With LDA, we obtain for Pb4GeSn3 (P2) a bulk modulus of 41 GPa. With PBEsol, we obtain for trigonal Al₆GaInN₈ (P3m1) a bulk modulus of 188 GPa. Calculations on IrAgSn4 (P4/mmm) with PET-OMat-S (machine-learned potential) yield a bulk modulus of 63 GPa. Calculations on monoclinic Ca₂LuO₆W (C2/m) with PET-OMAD-S (machine-learned potential) yield a bulk modulus of 142 GPa. Calculations on Cs2ScInI4Br2 (P-1) with SevenNet-l3i5 (machine-learned potential) yield a bulk modulus of 10 GPa. Calculations on tetragonal Al₄Ru₅Ta (P4/mmm) with PET-MAD-S 1.6 (machine-learned potential) yield a bulk modulus of 204 GPa. Calculations on tetragonal Cu₄Pt (I4/m) with EAM (force field) yield a bulk modulus of 154 GPa. With PBEsol, we obtain for orthorhombic CdMg₂Te₄Zn (Pmm2) a bulk modulus of 40 GPa. With PBEsol, we obtain for Ca2SeH2 (I4/mmm) a bulk modulus of 52 GPa. Calculations on trigonal Al₂GaN₆Sc₃ (P-3m1) with PBEsol yield a bulk modulus of 229 GPa. Calculations on monoclinic BaBi₂CaMg₄Sb₂ (Cm) with PBEsol yield a bulk modulus of 38 GPa. Calculations on Ir6SiGe (I-42m) with HSE06 yield a bulk modulus of 333 GPa.